Computed values

Compound, System, Theory, Remark, 0 K thermochemical limit for the reaction [eV]
gas-phase ion-pair formation e⁻ + Hf(OMe)4(NHMe2) → Hf(OMe)4⁻ + HNMe2⁺ + e⁻, -, B2GP-PLYP-D3(BJ)//ωB97X-D3(BJ), not checked against measurements, 9.81
gas-phase dissociative electron attachment e⁻ + BMe(NMe2)2 → B(NMe2)2 + CH3⁻, -, B2GP-PLYP-D3(BJ)//ωB97X-D3(BJ), not checked against measurements, 4.22
the gas-phase dissociative electron attachment e⁻ + AlF2I → AlFI⁻ + F, -, CCSD(T)//ωB97X-D3(BJ), not checked against measurements, 4.18
Pd⁺ + O2CH + 2e⁻ product channel in the electron ionization of gas-phase Pd(O2CH), -, r2SCAN-D4//ωB97X-D3(BJ), not checked against measurements, 11.46
gas-phase dissociative ionization e⁻ + SiCl3(OMe) → SiCl2(OMe) + Cl⁺ + 2 e⁻, -, CCSD(T)//ωB97X-D3(BJ), not checked against measurements, 17.74
ion-pair production in the gas phase (e + IrBr(CO)2 → Ir(CO)2⁺ + Br⁻ + e), -, CCSD(T)//ωB97X-D3(BJ), not checked against measurements; a ground state's spin is unsure, 8.59
the gas-phase dissociative ionization e⁻ + Hf(NMe2)2(OH) → Hf(NMe2)(OH) + NMe2⁺ + 2 e⁻, -, PBE0-D3(BJ)//ωB97X-D3(BJ), "not checked against measurements; a ground state's spin is unsure; the ion is taken intact, though it has a lower isomer", 12.45
gas-phase dissociative ionization e⁻ + ZnPh → Zn + Ph⁺ + 2 e⁻, -, B2GP-PLYP-D3(BJ)//ωB97X-D3(BJ), not checked against measurements, 9.28
dissociative electron attachment to gas-phase CHClBrI yielding CHBrI⁻ + Cl, -, ωB97M-V//ωB97X-D3(BJ), not checked against measurements, 1.38
the gas-phase dissociative electron attachment e⁻ + ZnEt(nPr) → ZnEt + nPr⁻, -, PBE0-D3(BJ)//ωB97X-D3(BJ), not checked against measurements, 2.89
the gas-phase ion-pair formation e⁻ + SiCpH3 → SiH3⁺ + Cp⁻ + e⁻, -, r2SCAN-D4//ωB97X-D3(BJ), not checked against measurements, 9.36
SiH3O⁺ (rearranged structure) + SiF3⁻ ion-pair channel of electron collisions with SiF3(OSiH3) in the gas phase, -, B2GP-PLYP-D3(BJ)//ωB97X-D3(BJ), not checked against measurements, 10.01
"gas-phase reaction e + Sc(SiH3)3 → Sc(SiH3)2⁺ + SiH3⁻ + e (ion-pair formation, rearranged cation)", -, PBE0-D3(BJ)//ωB97X-D3(BJ), not checked against measurements, 6.82
reaction WH2Cl2(g) + e⁻ → WHCl2⁺(g) + H(g) + 2e⁻, -, ωB97M-V//ωB97X-D3(BJ), not checked against measurements, 11.09
gas-phase dissociative ionization e⁻ + Ti(SiH3)(OMe)3 → Ti(SiH3)(OMe)2⁺ (rearranged) + OCH3 + 2 e⁻, -, ωB97M-V//ωB97X-D3(BJ), not checked against measurements; a ground state's spin is unsure, 10.82
gas-phase DI process e⁻ + Ru(C2H4)(CO)2 → 2e⁻ + Ru(C2H4)(CO)⁺ + CO, -, r2SCAN-D4//ωB97X-D3(BJ), not checked against measurements, 9.18
gas-phase dissociative ionization e⁻ + Mo(NtBu)(OH)2 → Mo(OH)2 + NtBu⁺ (rearranged) + 2 e⁻, -, B2GP-PLYP-D3(BJ)//ωB97X-D3(BJ), not checked against measurements; a ground state's spin is unsure, 11.25
gas-phase dissociative ionization e⁻ + BMe3(AsH3) → BMe3 + AsH3⁺ + 2 e⁻, -, PBE0-D3(BJ)//ωB97X-D3(BJ), not checked against measurements, 9.76
gas-phase dissociative ionization e⁻ + MgEtCl → MgCl⁺ + C2H5 + 2 e⁻, -, B2GP-PLYP-D3(BJ)//ωB97X-D3(BJ), not checked against measurements, 10.09
the gas-phase dissociative electron attachment e⁻ + ZnEt2(OH2) → ZnEt(OH2)⁻ (as loosely held pieces) + C2H5, -, ωB97M-V//ωB97X-D3(BJ), not checked against measurements, 1.80
gas-phase dissociative ionization e⁻ + TiCpH → TiH⁺ + Cp + 2 e⁻, -, r2SCAN-D4//ωB97X-D3(BJ), not checked against measurements, 11.01
gas-phase dissociative ionization e⁻ + SnH3Ph → SnH3 + Ph⁺ + 2 e⁻, -, B2GP-PLYP-D3(BJ)//ωB97X-D3(BJ), not checked against measurements, 11.56
the gas-phase dissociative electron attachment e⁻ + ZrH2Cl → ZrH2⁻ + Cl, -, CCSD(T)//ωB97X-D3(BJ), not checked against measurements; a structure keeps a stray imaginary mode, 4.54
gas-phase DEA channel BH3(NH3) + e⁻ → BH2(NH3)⁻ (as loosely bound fragments) + H, -, PBE0-D3(BJ)//ωB97X-D3(BJ), not checked against measurements, 2.78
gas-phase ion-pair formation e⁻ + SiHMe2Cl → SiHMeCl⁺ + CH3⁻ + e⁻, -, PBE0-D3(BJ)//ωB97X-D3(BJ), not checked against measurements, 11.17
gas-phase ion-pair formation e⁻ + Hf(CH2SiMe3)Cl3 → HfCl3⁻ + CH2SiMe3⁺ (rearranged) + e⁻, -, ωB97M-V//ωB97X-D3(BJ), not checked against measurements, 8.59
gas-phase dissociative electron attachment e⁻ + WO2Me2 → WO2Me⁻ + CH3, -, PBE0-D3(BJ)//ωB97X-D3(BJ), not checked against measurements, 1.72
gas-phase ion-pair formation e⁻ + GeH(NMe2) → GeH⁺ + NMe2⁻ + e⁻, -, PBE0-D3(BJ)//ωB97X-D3(BJ), not checked against measurements, 10.67
loss of F⁻ from PtF5 on gas-phase electron attachment to leave neutral PtF4, -, ωB97M-V//ωB97X-D3(BJ), not checked against measurements, -2.07
"dissociative electron ionisation of isolated Co(CO)2(NO)(PH3) (products: Co(CO)2(PH3), NO⁺, 2 e⁻)", -, r2SCAN-D4//ωB97X-D3(BJ), not checked against measurements, 12.33
reaction CHF2Br(g) + e⁻ → CHF2⁺(g) + Br(g) + 2e⁻, -, PBE0-D3(BJ)//ωB97X-D3(BJ), -, 11.69
gas-phase dissociative ionization e⁻ + CH2tBu → CH3C(CH)(CH3)2⁺ (rearranged) + H + 2 e⁻, parent molecule: neopentyl radical, CCSD(T)//ωB97X-D3(BJ), not checked against measurements, 9.98